Simulation summary

Crystal & Symmetry & Case & Theory & Density of states N(E) averaged over approximately E$_F$ ± 0.4 eV [states/eV per atom] \\
\hline
RhIn$_2$S$_4$ & No. 74 & - & DFT-PBEsol & 0.247 \\
Ca$_5$Cu$_2$In & No. 69 & - & vdW-DF2 & 0.735 \\
MgTiTa & No. 129 & Al on the Mg site (Al$_{\mathrm{Mg}}$), 12.5% Al-doped & vdW-DF3-opt1 & 0.985 \\
δ2-molybdenum mononitride & - & - & DFT (LDA) & 0.488 \\
Be$_{12}$W & No. 139 & neutral vacant Be site (Va$_{\mathrm{Be}}$) (12-fold site), supercell of 52 atoms & DFT-HSE06 & 0.121 \\
CaPtPdAl$_2$ & No. 129 & neutral vacant Ca site (Va$_{\mathrm{Ca}}$), supercell of 40 atoms & optB86b-vdW & 0.476 \\
TiTa$_2$Nb$_3$C$_3$ & No. 146 & Hf on the Ti site (Hf$_{\mathrm{Ti}}$), substituted fraction x = 1/4 & DFT-HSE06 & 0.387 \\
HfRh$_6$Al$_5$ & No. 12 & neutral vacant Al site (Va$_{\mathrm{Al}}$) (site 2 of 3), supercell of 36 atoms & DFT-PBEsol & 0.288 \\